Compound  Space group  Case  Theory  Result  lab value
TaTiB₃  Cmcm, #63  -  r²SCAN  density 9.02 g/cm3; energy above the convex hull of competing phases 16 meV per atom; cohesive energy E_c 7.22 eV/atom; electronic density of states at the Fermi level N(E_F) 0.15 per eV per atom  -
Cs2PdSi5Se4S8  I4/mcm  (100) surface  r²SCAN  γ_surf 0.07 J m-2  -
SnGe2  Cmcm  -  r²SCAN  density 5.50 g/cm3; cohesive energy E_c 3.62 eV/atom; electronic density of states at the Fermi level N(E_F) 0.014 per eV per atom  -
clinoenstatite-type magnesium metagermanate  -  -  r²SCAN  density 4.43 g/cm3; energy above the convex hull of competing phases -8 meV per atom; cohesive energy E_c 5.17 eV/atom  MgGeO3 (ilmenite, R-3): density = 4.97 g/cm³